First-principles data

Formula; Symmetry; Method; Result
PrIrPtB; P3_212; DFT (PBE); compression modulus 155 GPa
MnPd2F7; P2_1; r2SCAN+U; volume 13 Å³/atom
NaCdF3; Pna2_1; r2SCAN meta-GGA; net spin moment 0.0 μB/atom
YScH2Br4; Pm; r2SCAN+rVV10; "ρ 4.57 g/cm^3; formation energy ΔEcp relative to the most competing phases 11 meV atom⁻¹; cohesive energy per atom 4.03 eV per atom"
Cr3GeN; P-42_1m; DFT (PBE); "ρ 7.10 g/cm^3; formation energy ΔEcp relative to the most competing phases 10 meV atom⁻¹; cohesive energy per atom 4.53 eV per atom; D(EF) 0.67 per eV per atom"
IrBe; Pm-3m; DFT (PBE); "shear modulus 134.2 GPa; elastic modulus (E) 343 GPa"
LaPt6B4; P6/mmm; DFT-LDA; "ρ 13.59 g/cm^3; D(EF) 0.29 per eV per atom"
TaOI2; C2/m; DD-r2SCANH with spin-orbit coupling; computed Eg 2.0 eV